Simulation summary

intermetallic Nb2Mo3 in C2/m, no. 12, (100) surface plane, 6.5 Å thick layer | r2SCAN | electronic density of states near the Fermi level (within about 0.2 eV): 1.121 states/eV per atom
FeCoB2 (iron cobalt boride) in Pmc21, no. 26 | LDA | electronic density of states near the Fermi level (within about 0.2 eV): 0.661 states/eV per atom | spin polarization P close to the Fermi level: -58.94 % | maximum local spin moment: 0.977 μ_B
bcc Nb, (110) surface plane, 9.4 Å thick layer | PBEsol | electronic density of states near the Fermi level (within about 0.2 eV): 1.331 states/eV per atom
ZrCuSi2 in P4/nmm | PBEsol | electronic density of states near the Fermi level (within about 0.2 eV): 0.407 states/eV per atom
TiSi, (010) film, about 8 Å thick, with Zr for the outermost Ti | PBE | electronic density of states near the Fermi level (within about 0.2 eV): 0.634 states/eV per atom
LaRu2Si2 (lanthanum ruthenium silicide) in I4/mmm, no. 139, (101) surface plane, 3.9 Å thick layer | PBE | electronic density of states near the Fermi level (within about 0.2 eV): 0.699 states/eV per atom
Ga in Cmce, no. 64, (001) surface plane, 13.4 Å thick layer | rSCAN (remark: doubtful) | electronic density of states near the Fermi level (within about 0.2 eV): 0.184 states/eV per atom
Ag2CuSn in P21/m, (010) surface, 9.3 Å film | PBEsol+D3(BJ) | electronic density of states near the Fermi level (within about 0.2 eV): 0.278 states/eV per atom
SrCu2O3 (strontium copper oxide) in Pmmn, no. 59, (100) surface plane, 3.9 Å thick layer | AM05 (remark: doubtful) | electronic density of states near the Fermi level (within about 0.2 eV): 0.504 states/eV per atom
Ta3CN2 in Amm2, (010) surface, 9.2 Å film | PBEsol | electronic density of states near the Fermi level (within about 0.2 eV): 0.481 states/eV per atom
ZrSnSe4 (zirconium tin selenide) in P2/m, no. 10, free-standing 2D crystal, 2 monolayers | LDA | electronic density of states near the Fermi level (within about 0.2 eV): 0.237 states/eV per atom
LaIn3 in Pm-3m, (111) surface, 13.9 Å film | PBE+D3(BJ) | electronic density of states near the Fermi level (within about 0.2 eV): 0.571 states/eV per atom
TiMoS4 (titanium molybdenum sulfide) in Cm, no. 8, free-standing 2D crystal, layer number N = 1 | LDA | electronic density of states near the Fermi level (within about 0.2 eV): 0.559 states/eV per atom
ordered Zr0.5Ti0.5Si in Pmn21, no. 31 | LDA | electronic density of states near the Fermi level (within about 0.2 eV): 0.308 states/eV per atom
fcc Rh, (110) surface plane, 10.7 Å thick layer | PBE | electronic density of states near the Fermi level (within about 0.2 eV): 1.589 states/eV per atom
β-AuSe in C2/m, (010) surface, 3.8 Å film | PBEsol | electronic density of states near the Fermi level (within about 0.2 eV): 0.216 states/eV per atom